Computed values

| formula | symmetry | functional | remark | net magnetization [μB per atom] |
|---|---|---|---|---|
| NiScSe | Immm | r2SCAN+rVV10 | the magnetic order is undecided | 0.08 |
| FeTiAsSe2 | Pm, No. 6 | r2SCAN+rVV10 | - | 0.00 |
| Al2RhO5 (aluminum rhodium oxide) | C2/c, No. 15 | DFT (r2SCAN) | the magnetic order is undecided | 0.10 |
| GeW2O7 | P2_1/c, No. 14 | r2SCAN+U+rVV10 | the magnetic order is undecided | 0.00 |